DFT results

ordered Mg0.5Zn0.5As (space group P212121, No. 19)
functional: r2SCAN
E_f: -0.38 eV atom⁻¹

Ta3Nb2O11ClF (space group P1), scheme: MBD-FI, parts: layers
functional: HSE06 without dispersion (on r2SCAN+D4's structures)
HSE06 exfoliation energy without dispersion correction: -0.7 meV/Å²

Al1 La1 Nb4 O14 Si1 Sr3 (space group P21, No. 4)
functional: r2SCAN
E_f: -3.10 eV atom⁻¹

Fe1 O16 Sn3 Ti4 (space group Cmmm, No. 65)
functional: r2SCAN+U
largest site-resolved magnetic moment: 3.40 μ_B
magnetization: 0.00 T
energy of the lowest non-ferromagnetic order relative to the ferromagnetic state: -19 meV per magnetic atom

La2 O5 Zn2 (space group Ima2, No. 46)
functional: r2SCAN
net magnetic moment μ: 0.00 Bohr magnetons per atom

Ag2 K1 S4 V1 (space group I-42m, No. 121)
functional: r2SCAN
elastic shear modulus: 11 GPa
modulus of elasticity: 30 GPa

SnGe3Se4 (space group Pm), (100) surface, against: TiO2
functional: HSE06, as a correction to r2SCAN+rVV10
remark: from the mean of two unlike faces
IP_HSE06: 4.95 eV
EA (HSE06): 3.77 eV

Ga3 Ir4 Ta1 (space group I4/mmm, No. 139)
functional: PBEsol
bulk elastic modulus: 254 GPa

BaAl2C2 (space group I4/mmm), (001) surface
functional: r2SCAN
remark: may be polar
surface formation energy: 1.86 J/m^2

S4 Si1 Zn2 (space group I-4, No. 82)
functional: r2SCAN
average volume per atom: 20.0 A^3/atom

As1 Co3 Ga1 Si1 Ta3(311) slab (space group C222, No. 21), no spin
functional: r2SCAN
remark: may be polar
surface formation energy: 2.51 J/m^2

Si2 Zr1 (space group P6222, No. 180)
functional: r2SCAN+rVV10
E_f: -0.52 eV atom⁻¹
lab value: Si2 Zr1 (orthorhombic, Cmcm): formation enthalpy -151.1 kJ/mol

In7 K7 O16 Sc2 (space group R3m, No. 160)
functional: HSE06
computed bandgap energy: 2.82 eV

Bi1 K1 Pb2 S2 Se2 (space group C2/m, No. 12)
functional: r2SCAN+rVV10
E_f: -0.79 eV atom⁻¹

Ba3 Pt2 Si3 Zn1 (space group P-62m, No. 189)
functional: r2SCAN
elastic shear modulus: 18 GPa
modulus of elasticity: 50 GPa

Ba8 Hf3 O24 Ta4 (space group I4/mmm, No. 139)
functional: r2SCAN
bulk elastic modulus: 151 GPa